Na2Li [P-3m1] was studied in DFT-PBEsol, where its density of states within about 0.4 eV of the Fermi level equals 0.475 states/eV per atom, its Drude plasma energy (mean over directions) equals 5.770 eV, its Drude plasma energy (in the basal plane) equals 5.857 eV, its Drude plasma energy (along c) equals 5.590 eV, its resistivity times mean free path, ρλ (mean over directions) equals 13.75 10⁻¹⁶ Ω m² and its resistivity times mean free path, ρλ (in the basal plane) equals 13.35 10⁻¹⁶ Ω m².
CsK3P2O6F2 [Pmn21] was studied in LAK, where its hole mass (harmonic mean over directions) equals 3.976 m_e.
A neutral In vacancy (site 3 of 4) in In4GaAlN6 [P3m1] (36-atom cell, from the pure elements) was studied in WC (remark: doubtful: it includes the strain energy of another functional's geometry), where its formation energy equals 6.22 eV.
A (11$\bar{2}$0) slab of rhombohedral sodium molybdenum oxide NaMoO$_2$ [R$\bar{3}$m] (8.5 Å thick film) was studied in DFT (r2SCAN), where its mean distance to the nearest neighbour equals 2.098 Å, its distance between the film's outermost nuclei equals 7.793 Å and its shortest distance between two atoms equals 1.972 Å.